Simulation summary

Formula  Symmetry  Case  Theory  Remark  Defect formation enthalpy ΔH$_{f}$ [eV]
Sc3InAl2N6  P2/m  neutral Al-on-Sc antisite (site 1 of 2), 24-atom cell, from the pure elements  PBEsol  -  1.5
ordered Ta$_{0.2}$Nb$_{0.8}$C  R$\bar{3}$m  neutral Nb vacancy (V$_{\mathrm{Nb}}$) (site 2 of 2), 40-atom cell, from the pure elements  r2SCAN  -  4.7
Ti$_{4}$O  Pmmm  neutral O vacancy (V$_{\mathrm{O}}$) (site 1 of 3), 30-atom cell, Ti-rich  HSE06  doubtful: it includes the strain energy of another functional's geometry  0.1
Ga$_{2}$InP$_{2}$Sb  Cm  neutral Ga vacancy (V$_{\mathrm{Ga}}$) (next to 2 P and 2 Sb), 36-atom cell, from the pure elements  PBEsol  doubtful  2.5